DFT results

[r²SCAN] hexagonal BN (P63/mmc), Mn interstitial migration, neutral charge state, unpaired electrons: 3: migration energy barrier E_m parallel to the (0 0 1) plane = 0.54 eV
[r²SCAN] Ge2O6Ti(110) slab (C2/c), O-terminated, with O and Ti beneath: occupied surface-state energy referenced to the valence band top = 0.12 eV, mean of the two principal surface stresses (tension positive) = 1.8 N/m